{"compound": "ScCuAl4Ge2", "space_group": "R-3m, No. 166", "method": "HSE", "density of states within about 0.2 eV of the Fermi level [states/eV per atom]": 0.152}
{"compound": "Mn", "space_group": "P63/mmc, No. 194", "method": "DFT-LDA", "density of states within about 0.2 eV of the Fermi level [states/eV per atom]": 1.360}
{"compound": "HfRh4Zn2Si", "space_group": "P4/mmm, No. 123", "method": "r²SCAN", "density of states within about 0.2 eV of the Fermi level [states/eV per atom]": 0.203, "shear modulus (Hill average) [GPa]": 86.31, "Young's modulus (Hill average) [GPa]": 228.4, "elastic constant C11 [GPa]": 325.4, "elastic constant C12 [GPa]": 139.8, "elastic constant C13 [GPa]": 183.2}
{"compound": "Ru2FeAl", "space_group": "Fm-3m, No. 225", "system": "(110)-plane biaxial strain: +0.8%", "method": "DFT-LDA", "remark": "not the ground state", "density of states within about 0.2 eV of the Fermi level [states/eV per atom]": 0.777, "mean Fermi velocity [10⁵ m/s]": 3.028, "spin polarisation near the Fermi level [%]": 42.73, "largest spin moment on one atom [μB]": 2.505, "magnetocrystalline anisotropy (positive for an easy axis) [meV/atom]": 0.007, "magnetocrystalline anisotropy per volume (positive for an easy axis) [MJ/m³]": 0.089}
{"compound": "ordered Sn0.5Si0.5As", "space_group": "I-42d, No. 122", "method": "WC", "density of states within about 0.2 eV of the Fermi level [states/eV per atom]": 0.121}
{"compound": "ScTi2As", "space_group": "Cmcm, No. 63", "method": "r2SCAN+D3(BJ)", "density of states within about 0.2 eV of the Fermi level [states/eV per atom]": 0.626, "spin polarisation near the Fermi level [%]": -8.01, "largest spin moment on one atom [μB]": 0.506}
{"compound": "MgRh4Al3", "space_group": "Cmmm, No. 65", "method": "r²SCAN", "density of states within about 0.2 eV of the Fermi level [states/eV per atom]": 0.171}
{"compound": "WAgCoCu", "space_group": "F-43m, No. 216", "method": "WC", "remark": "doubtful", "density of states within about 0.2 eV of the Fermi level [states/eV per atom]": 0.956, "largest spin moment on one atom [μB]": 0.703}
{"compound": "ScTe2", "space_group": "Immm, No. 71", "system": "+1.5% uniaxial deformation along [010]", "method": "HSE", "density of states within about 0.2 eV of the Fermi level [states/eV per atom]": 0.238}
{"compound": "Rh7Au2", "space_group": "P-31m, No. 162", "method": "vdW-DF-cx", "density of states within about 0.2 eV of the Fermi level [states/eV per atom]": 1.696}
{"compound": "Y4SnSbS2", "space_group": "P2/m, No. 10", "method": "r2SCAN+SOC", "density of states within about 0.2 eV of the Fermi level [states/eV per atom]": 0.291}
{"compound": "Hg2Li2SrP2", "space_group": "R-3m, No. 166", "method": "DFT-LDA", "density of states within about 0.2 eV of the Fermi level [states/eV per atom]": 0.491}
{"compound": "NbRhCoCu", "space_group": "F-43m", "method": "PBEsol+SOC", "density of states within about 0.2 eV of the Fermi level [states/eV per atom]": 0.337}
{"compound": "1T-VS2", "system": "(10-10) biaxial strain, ε_∥ = -1.5%, ε_⊥ = 0", "method": "rev-vdW-DF2", "density of states within about 0.2 eV of the Fermi level [states/eV per atom]": 0.697, "mean Fermi velocity [10⁵ m/s]": 3.333, "energy relative to the unstrained cell [meV/atom]": 3.626, "mean in-plane stress, positive in tension [GPa]": -2.245}
{"compound": "WCoNi2Si5", "space_group": "Imm2", "method": "GGA-PBEsol", "density of states within about 0.2 eV of the Fermi level [states/eV per atom]": 0.545}
{"compound": "Re2MoSe4Te2", "space_group": "P3m1, No. 156", "method": "r2SCAN+rVV10", "density of states within about 0.2 eV of the Fermi level [states/eV per atom]": 0.494}
{"compound": "Co2Pt2PdNi", "space_group": "P4mm, No. 99", "system": "(001)-plane biaxial strain: -1.5%", "method": "mBEEF", "density of states within about 0.2 eV of the Fermi level [states/eV per atom]": 0.886, "spin polarisation near the Fermi level [%]": -63.80, "largest spin moment on one atom [μB]": 2.101}
{"compound": "Ni5Cu", "space_group": "P-6m2, No. 187", "system": "(0001) biaxial strain, ε_∥ = +1.5%, ε_⊥ = 0", "method": "r²SCAN", "density of states within about 0.2 eV of the Fermi level [states/eV per atom]": 1.185, "spin polarisation near the Fermi level [%]": -74.80, "largest spin moment on one atom [μB]": 0.777, "orbital moment of the most magnetic element [μB]": 0.054, "energy relative to the unstrained cell [meV/atom]": 6.740, "mean in-plane stress, positive in tension [GPa]": 6.613}
{"compound": "Mn2CoIn", "space_group": "F-43m", "method": "GGA-PBEsol", "remark": "doubtful", "density of states within about 0.2 eV of the Fermi level [states/eV per atom]": 0.532, "mean Fermi velocity [10⁵ m/s]": 1.796, "spin polarisation near the Fermi level [%]": 20.06, "largest spin moment on one atom [μB]": 3.039}
{"compound": "IrCoAl2", "space_group": "P4/mmm, No. 123", "method": "SCAN", "density of states within about 0.2 eV of the Fermi level [states/eV per atom]": 0.223, "mean Fermi velocity [10⁵ m/s]": 6.264, "spin polarisation near the Fermi level [%]": 35.13, "largest spin moment on one atom [μB]": 0.649}
{"compound": "A15 V3Sn", "space_group": "Pm-3n", "system": "-1% biaxial strain in the (111) plane", "method": "WC", "remark": "doubtful: the average over energy may be far from the value at the Fermi level itself, and can even change the other way", "density of states within about 0.2 eV of the Fermi level [states/eV per atom]": 1.566}
{"compound": "WCo2Zn", "space_group": "P4/mmm, No. 123", "system": "(001) biaxial strain, ε_∥ = -2.4%, ε_⊥ = 0", "method": "GGA-PBEsol", "density of states within about 0.2 eV of the Fermi level [states/eV per atom]": 0.692, "mean Fermi velocity [10⁵ m/s]": 4.104, "energy relative to the unstrained cell [meV/atom]": 24.85, "mean in-plane stress, positive in tension [GPa]": -14.63}
{"compound": "MnPt4Ni4", "space_group": "I4/mmm, No. 139", "method": "GGA-PBEsol", "density of states within about 0.2 eV of the Fermi level [states/eV per atom]": 1.194, "spin polarisation near the Fermi level [%]": -27.40, "largest spin moment on one atom [μB]": 3.221}
{"compound": "ZrCu2Sn", "space_group": "P63/mmc, No. 194", "system": "(0001) biaxial strain, ε_∥ = -3.6%, ε_⊥ = 0", "method": "SOGGA", "density of states within about 0.2 eV of the Fermi level [states/eV per atom]": 0.212, "energy relative to the unstrained cell [meV/atom]": 52.95, "mean in-plane stress, positive in tension [GPa]": -15.51}